DFT results

compound, symmetry, functional, resistivity times mean free path along worst axis [×10⁻¹⁶ Ω m²]
Pd2Te3, #166, r2SCAN+rVV10, 11.2
MgPtAl, #189, r²SCAN, 13.3
Sn5Bi, #191, r²SCAN, 9.13
HfFeB4, #65, r²SCAN, 32.5